Calculated properties

Compound; Symmetry; Theory; Result
orthorhombic AlCa4Ga3; Pmm2; r2SCAN meta-GGA; "Ga 4s orbital occupancy per atom 1.4; mean energy of the filled gallium 4s states measured from the Fermi level -6.00 eV; Ga 4p orbital occupancy per atom 2.9; mean energy of the filled gallium 4p states measured from the Fermi level -1.69 eV; Al 3p orbital occupancy per atom 2.8; mean energy of the filled aluminum 3p states measured from the Fermi level -1.70 eV"
triclinic C11H5AuCl2F5N; P-1; r²SCAN+rVV10; "C 2p orbital occupancy per atom 2.6; VBM-referenced center of mass of the occupied C 2p partial DOS -5.13 eV; Cl 3p orbital occupancy per atom 5.4; VBM-referenced center of mass of the occupied Cl 3p partial DOS -1.52 eV; F 2p orbital occupancy per atom 5.2; VBM-referenced center of mass of the occupied F 2p partial DOS -6.02 eV"
Sr2Ag4Sb3As; P-4m2; r²SCAN+rVV10; "Ag 4d orbital occupancy per atom 9.8; mean energy of the filled silver 4d states measured from the Fermi level -5.06 eV; Sb 5s orbital occupancy per atom 1.7; mean energy of the filled antimony 5s states measured from the Fermi level -9.52 eV; Sb 5p orbital occupancy per atom 4.2; mean energy of the filled antimony 5p states measured from the Fermi level -2.78 eV"
triclinic ClMoS3Se; P-1; r²SCAN+rVV10; "Mo 4d orbital occupancy per atom 5.1; Se 4p orbital occupancy per atom 3.8; VBM-referenced center of mass of the occupied Se 4p partial DOS -3.14 eV; S 3p orbital occupancy per atom 4.1; VBM-referenced center of mass of the occupied S 3p partial DOS -3.34 eV; Cl 3p orbital occupancy per atom 5.5"